Within r2SCAN+D3(BJ), MgAcSnBr (R-3m) (remark: without LO-TO splitting) is found to have a highest optical phonon frequency at Γ of 248 cm-1.
B3AlP2Sb2 (P3m1) was studied in DFT-r2SCAN, where its formation energy from the elements equals 0.14 eV per atom.
Within r2SCAN+D4, orthorhombic ordered Mg₀.₂₅Cd₀.₇₅F₂ (Immm, orthorhombic) is found to have a calculated Eg (direct) of 4.338 eV.
Within r2SCAN+D4, KCuCl2 (I-42d) (+1.5% biaxial strain in the (001) plane, other dimensions held) (remark: without LO-TO splitting) is found to have a highest optical phonon frequency at Γ of 258 cm-1.
tetragonal Mg₄PdTl intermetallic (I422, tetragonal) was studied in DFT-PBEsol, where its min. optical phonon freq. at Γ (imag. as negative) equals 69.45 cm-1.
trigonal Ti₃S₅Te (P31m, trigonal) was studied in DFT (LDA), where its average volume per atom equals 18.8 A^3/atom.
tetragonal TiZn₅Sb (titanium zinc antimonide) (P4/mmm, tetragonal) was studied in PET-OMat-S (machine-learned potential) (remark: without LO-TO splitting), where its highest optical phonon frequency at Γ equals 238 cm-1.
tetragonal LaPdIn₃ intermetallic (I4mm, tetragonal) was studied in rVV10 (remark: doubtful: it includes the strain energy of another functional's geometry), where its formation energy from the elements equals -0.50 eV per atom.
Within DFT (LDA), tetragonal SrRh₄P₃ (strontium rhodium phosphide) (P4/mmm, tetragonal) is found to have a formation energy from the elements of -0.95 eV per atom.
tetragonal Zn₂AgGa intermetallic (P4/mmm, tetragonal) was studied in DFT-PBEsol, where its min. optical phonon freq. at Γ (imag. as negative) equals 49.63 cm-1.
Zr2SSeTe2 (P3m1) was studied in DFT (LDA), where its density of electronic states g(E) within roughly 0.4 eV on either side of the Fermi level equals 0.322 states/eV per atom.
Within DFT-PBEsol, Zr4Ti4Si3Ge (I4mm) is found to have a density of electronic states g(E) within roughly 0.4 eV on either side of the Fermi level of 0.828 states/eV per atom, a maximum zone-centre vibrational frequency of the computational cell of 354.4 cm-1 and a formation energy referenced to the P4/nmm phases of ZrTiSi and ZrTiGe of 0.114 meV atom⁻¹.
cubic VCo₃Se₄ (vanadium cobalt selenide) (P4̄3m, cubic) was studied in DFT (LDA), where its formation energy from the elements equals -0.40 eV per atom.
Within DFT-PBEsol, Mg2AuGaS4 (I-42m) is found to have a formation energy from the elements of -0.91 eV per atom.
Within PET-MAD-S 1.6 (machine-learned potential), tetragonal TaNbZn intermetallic (P4/nmm, tetragonal) is found to have a min. optical phonon freq. at Γ (imag. as negative) of 45.38 cm-1.
Within TPSS, hexagonal CsBeP (cesium beryllium phosphide) (P6₃/mmc, hexagonal) is found to have a hole eff. mass (directional harmonic avg.) of 0.432 m_0.
rhombohedral InGaNAs (R3m, rhombohedral) (-2% biaxial strain in the (0001) plane) was studied in DFT-PBEsol, where its min. optical phonon freq. at Γ (imag. as negative) equals 28.92 cm-1.
Within SevenNet-0 (machine-learned potential), rhombohedral PdCo₂Sn₄ intermetallic (R3̄m, rhombohedral) is found to have a formation energy from the elements of -0.19 eV per atom.
Within DFT-PBEsol, L10 CoPt (P4/mmm, tetragonal) (+1.2% uniaxial strain along [110]) is found to have a min. optical phonon freq. at Γ (imag. as negative) of 155.3 cm-1.
monoclinic ordered MgCdSnSe₂.₅S₀.₅ (Cm, monoclinic) was studied in DFT-HSE06, where its mean S–neighbor distance (6 nearest neighbors) equals 2.744 Å and its mean Se–neighbor distance (6 nearest neighbors) equals 2.879 Å.
triclinic ordered GaAlTe₀.₅S₁.₅Se (P1, triclinic) was studied in MACE-MPA-0 (machine-learned potential), where its G_VRH equals 18.94 GPa, its polycrystalline Young's modulus (Hill) equals 46.79 GPa, its maximum zone-centre vibrational frequency of the computational cell equals 451.6 cm-1, its formation energy referenced to the Cm phases of GaAlS₂Se and GaAlTe₂Se equals 18.18 meV atom⁻¹, its Poisson's ratio (Voigt–Reuss–Hill average) equals 0.235 and its longitudinal acoustic velocity (polycrystalline average) equals 3.845 km/s.
wurtzite beryllium sulfide (at 4.5 GPa) was studied in SCAN+rVV10, where its calculated Eg (direct) equals 5.642 eV.
TiMnSb (P4/nmm) was studied in SevenNet-l3i5 (machine-learned potential), where its formation energy from the elements equals -0.36 eV per atom.
MgCdO2 (R3m) (at 4 GPa) was studied in SOGGA (remark: doubtful), where its one-third of the trace of the high-frequency dielectric tensor equals 4.998 and its direction-averaged n(0) equals 2.236.